Calculated properties

transition-state theory on r2SCAN+rVV10 run on amorphous SiO₂ with 4.1 OH per 100 Å² of surface, reaction O-H* + RuO4 → O-RuO3(OH)* at a full inhibitor layer of butyl(dimethylamino)dimethylsilane (bound by SiMe2(nBu)(NMe2) + H* → SiC6H15* + C2H7N; 2.1 per nm²), less one molecule per cell,, A = 1.45 nm², P = 10 Pa (remark: not checked against measurements; one patch of a glass that a learned potential made; the product can fall back, so it assumes a further step that takes 1 s; the slab has a lower form; with estimated vibrations) finished: log10 of the site-normalized net reaction rate in s⁻¹ at 150 °C, with competing channels neglected = -22.7, log10 of the site-normalized net reaction rate in s⁻¹ at 250 °C, with competing channels neglected = -20.7, log10 of the site-normalized net reaction rate in s⁻¹ at 350 °C, with competing channels neglected = -19.3
transition-state theory on r2SCAN+rVV10 run on clean copper (111) surface, reaction Ta(NMe2)5 → C10H29N5Ta* + H* (by C-H scission; Ta(NMe2)5 = pentakis(dimethylamido)tantalum) at a full inhibitor layer of acetylacetone (enol) (bound by Hacac → C5H7O2* + ½ H2; 2.7 per nm²), A = 1.48 nm², P = 10 Pa (remark: not checked against measurements; a product has no bond to the surface, and might desorb; an unconfirmed saddle; assumes that the H is carried off; the inhibitors move aside, over an unknown barrier; with estimated vibrations) finished: log10 of the site-normalized net reaction rate in s⁻¹ at 150 °C, with competing channels neglected = -10.9, log10 of the site-normalized net reaction rate in s⁻¹ at 250 °C, with competing channels neglected = -9.2, log10 of the site-normalized net reaction rate in s⁻¹ at 350 °C, with competing channels neglected = -8.0
transition-state theory on r2SCAN+rVV10 run on amorphous HfO2 with 6.7 OH per nm², reaction O-H* + HfCp2Me2 → O-Hf(C5H5)2Me* + CH4 (HfCp2Me2 = bis(cyclopentadienyl)dimethylhafnium) at a full inhibitor layer of bis(dimethylamino)dimethylsilane (bound by SiMe2(NMe2)2 + H* → SiC4H12N* + C2H7N; 1.7 per nm²), 1.19 nm² cell, gas at 10 Pa (remark: not checked against measurements; one patch of a glass that a learned potential made; with estimated vibrations) finished: log10 of the site-normalized net reaction rate in s⁻¹ at 150 °C, with competing channels neglected = -20.3, log10 of the site-normalized net reaction rate in s⁻¹ at 250 °C, with competing channels neglected = -16.9, log10 of the site-normalized net reaction rate in s⁻¹ at 350 °C, with competing channels neglected = -14.6
transition-state theory on r2SCAN+rVV10 run on clean ruthenium (0001) surface, reaction [C4H9S]* + Hf(NEtMe)4 → NEtMe* + [C4H9S]Hf(NEtMe)3 (Hf(NEtMe)4 = tetrakis(ethylmethylamido)hafnium) at a full inhibitor layer of butanethiol (bound by BuSH → C4H9S* + ½ H2; 5.7 per nm²), less one molecule per cell,, A = 1.57 nm², P = 10 Pa (remark: not checked against measurements; from a constrained structure, not a true saddle; the final products' energy is unknown; with estimated vibrations) finished: log10 of the site-normalized net reaction rate in s⁻¹ at 150 °C, with competing channels neglected = -67.0, log10 of the site-normalized net reaction rate in s⁻¹ at 250 °C, with competing channels neglected = -55.5, log10 of the site-normalized net reaction rate in s⁻¹ at 350 °C, with competing channels neglected = -47.7
transition-state theory on r2SCAN+rVV10 run on clean molybdenum (110) surface, reaction MoOF4 → MoOF3* + F* at a full inhibitor layer of (dimethylamino)trimethylsilane (bound by SiMe3(NMe2) → SiC5H14N* + ½ H2; 2.0 per nm²), less one molecule per cell,, A = 1.54 nm², P = 10 Pa (remark: not checked against measurements; an upper limit; with estimated vibrations) finished: log10 of the site-normalized net reaction rate in s⁻¹ at 250 °C, with competing channels neglected = 4.2, log10 of the site-normalized net reaction rate in s⁻¹ at 400 °C, with competing channels neglected = 4.2, log10 of the site-normalized net reaction rate in s⁻¹ at 550 °C, with competing channels neglected = 4.1
transition-state theory on r2SCAN+rVV10 run on amorphous Si₃N₄ with 4.3 NH₂ and 4.3 NH per 100 Å² of surface, reaction [C5H7O2]* + HfI4 → I* + [C5H7O2]HfI3 at a full inhibitor layer of acetylacetone (enol) (bound by Hacac + NH2* → C5H7O2* + NH3; 3.4 per nm²), less one molecule per cell,, A = 1.16 nm², P = 10 Pa (remark: not checked against measurements; its edge-sharing tetrahedra may be unusually reactive; one patch of a glass that a learned potential made; the slab has a lower form; with estimated vibrations) finished: log10 of the site-normalized net reaction rate in s⁻¹ at 150 °C, with competing channels neglected = -12.7, log10 of the site-normalized net reaction rate in s⁻¹ at 250 °C, with competing channels neglected = -7.8, log10 of the site-normalized net reaction rate in s⁻¹ at 350 °C, with competing channels neglected = -5.7
transition-state theory on r2SCAN+rVV10 run on bare TiN(100), reaction [C4H9O3P]H* + HfCl4 → [C4H9O3P]HfCl3* + HCl at a full inhibitor layer of butylphosphonic acid (bound by BuPO3H2 → PC4H10O3* + ½ H2; 5.6 per nm²), 1.78 nm² cell, gas at 10 Pa (remark: not checked against measurements; from a constrained structure, not a true saddle; its electronic state is in doubt; the final products' energy is unknown; with estimated vibrations) finished: log10 of the site-normalized net reaction rate in s⁻¹ at 150 °C, with competing channels neglected = -56.9, log10 of the site-normalized net reaction rate in s⁻¹ at 250 °C, with competing channels neglected = -46.2, log10 of the site-normalized net reaction rate in s⁻¹ at 350 °C, with competing channels neglected = -38.9
transition-state theory on r2SCAN+rVV10 run on amorphous Al2O3 with 7.2 OH per nm², reaction [C4H12NSi]* + Ru(tmm)(CO)3 → [C4H12NSi]Ru(tmm)(CO)2* + CO (Ru(tmm)(CO)3 = tricarbonyl(trimethylenemethane)ruthenium) at a full inhibitor layer of bis(dimethylamino)dimethylsilane (bound by SiMe2(NMe2)2 + H* → SiC4H12N* + C2H7N; 1.8 per nm²), 1.11 nm² cell, gas at 10 Pa (remark: not checked against measurements; an unconfirmed saddle; one patch of a glass that a learned potential made; the slab has a lower form; with estimated vibrations) finished: log10 of the site-normalized net reaction rate in s⁻¹ at 150 °C, with competing channels neglected = -20.1, log10 of the site-normalized net reaction rate in s⁻¹ at 250 °C, with competing channels neglected = -16.6, log10 of the site-normalized net reaction rate in s⁻¹ at 350 °C, with competing channels neglected = -14.2
transition-state theory on r2SCAN+rVV10 run on clean tungsten (110) surface, reaction Ru(tmm)(CO)3 → C7H5O3Ru* + H* (by C-H scission; Ru(tmm)(CO)3 = tricarbonyl(trimethylenemethane)ruthenium) at a full inhibitor layer of butanal (bound by butanal → C4H7O* + ½ H2; 4.0 per nm²), A = 1.48 nm², P = 10 Pa (remark: not checked against measurements; an unconfirmed saddle; assumes that the H is carried off; the inhibitors move aside, over an unknown barrier; with estimated vibrations) finished: log10 of the site-normalized net reaction rate in s⁻¹ at 150 °C, with competing channels neglected = -20.6, log10 of the site-normalized net reaction rate in s⁻¹ at 250 °C, with competing channels neglected = -17.3, log10 of the site-normalized net reaction rate in s⁻¹ at 350 °C, with competing channels neglected = -15.0